Q: What does PBEsol give for Rh2GeSb (Pmc21) (remark: without LO-TO splitting)?
A: The ω_max(Γ) is 262 cm⁻¹.

Task: estimate the B1WC result for HfNH (F-43m) (remark: without LO-TO splitting).
Answer: ω_max(Γ) 1218 cm⁻¹

Task: estimate the MACE-MPA-0 (machine-learned potential) result for ordered Ga0.75Al0.25P0.25As0.75 (R3m) (at 4 gigapascals) (remark: without LO-TO splitting).
Answer: ω_max(Γ) 364 cm⁻¹

Q: What does HSE06 give for AgPdIn2Bi2 (F222) (remark: without LO-TO splitting)?
A: The ω_max(Γ) is 146 cm⁻¹.